Simulation summary

Compound, Space group, Case, Method, Remark, Magnetization M [μB/atom]
Mn-Al compound MnAl, "Pm-3m, No. 221", "biaxial ε∥ = +0.8%, (001) plane", HSE06, -, 1.84
Mn-Fe-Ru compound Mn3FeRu12, "Im-3m, No. 229", -, PBEsol, doubtful, 0.29
CoPd2Zn, P4mm, +1.5% biaxial strain in the (001) plane, MVS, -, 0.50
Co-Ga compound Co4Ga, "I4/m, No. 87", ferromagnetic (001) planes stacked antiferromagnetically, r²SCAN, doubtful: it relaxed to a cell whose proportions differ from the given one's by over 8%, 0.00
CuV2O6 (copper vanadium oxide), "P-1, No. 2", +2% strain applied along the [001] axis, PBEsol, -, 0.11
Ti-Co compound Ti3Co5, "Cmmm, No. 65", -, BEEF-vdW, -, 0.10
Re-Fe-Ni-Pd compound Re3Fe7Ni2Pd2, "P4mm, No. 99", in the unit cell of Mn3Fe7Ni2Pd2, HSE06, -, 1.59
Ni-Cu compound Ni4Cu3, "I4/mmm, No. 139", in the unit cell of Zn4Cu3, r²SCAN, -, 0.37